formula	symmetry	theory	remark	energy relative to the composition-weighted average of CoNi3 and CoRu3 in their P4/mmm forms [meV atom⁻¹]
Co2Ni3Ru3	Immm	DFT (PBEsol)	doubtful: two programs disagree under PBEsol	61.10